First-principles data

We ran r2SCAN+rVV10 on the 1L PbI2/Y (0001) interface (remark: the sheet didn't stay whole) and found that its unrelaxed work of separation is 3.278 J/m², its spacing is 2.336 Å, its work function of the contact is 3.384 eV and its change of vacuum level on adding the sheet is 1.616 eV.
When orthorhombic IrGe (011) on monoclinic Nb2O5 (100) is calculated with r2SCAN+rVV10 (remark: this method failed a lab check: work of separation), the work of separation is 0.77 J/m².
When cubic Pt (111) on orthorhombic LaGaO3 (110) is calculated with r2SCAN+rVV10, the shortest distance across is 2.05 Å and the interface dipole is 1.56 eV.
We ran r2SCAN+rVV10 with HSE06 band edges on the 1L h-BN/VTe2 interface and found that its electron barrier is 3.651 eV and its hole barrier is 1.969 eV.
When rhombohedral BaTiO3 (11-20) with a cubic RbF (100) overlayer is calculated with r2SCAN+rVV10 with HSE06 band edges, the valence offset (film less substrate) is -2.16 eV and the conduction offset (film less substrate) is 1.92 eV.
When orthorhombic Ca2Si (011) on orthorhombic BaCu4S3 (010) is calculated with r2SCAN+rVV10, the work of separation is 1.10 J/m², the shortest distance across is 2.65 Å and the interface dipole is -0.01 eV.
When cubic MgCu2 (110) on hexagonal NbAu2 (10-11) is calculated with r2SCAN+rVV10, the work of separation is 2.97 J/m², the shortest distance across is 2.41 Å and the contact potential is -0.70 eV.
When HfSi/InGaP2 (001) is calculated with r2SCAN meta-GGA, the interface energy is 0.63 J/m².
We ran r2SCAN+rVV10 on Pnma SrNbO3(010) on Fm-3m BaO(100) and found that its shortest distance across is 2.08 Å and its interface dipole is 0.95 eV.
When Pnma TaVO5(100) on Pmc21 InGaN2(110) [wurtzite (10-10)] is calculated with r2SCAN+rVV10, the work of separation is 0.52 J/m², the shortest distance across is 1.98 Å and the interface dipole is 0.76 eV.
We ran r2SCAN meta-GGA on TaNi2/InAs (001) and found that its interface energy is 0.98 J/m².
We ran r2SCAN+rVV10 on rhombohedral ZnSnF6 (01-12) on trigonal CaMg2As2 (0001) and found that its work of separation is 0.55 J/m², its shortest distance across is 1.93 Å and its interface dipole is 1.73 eV.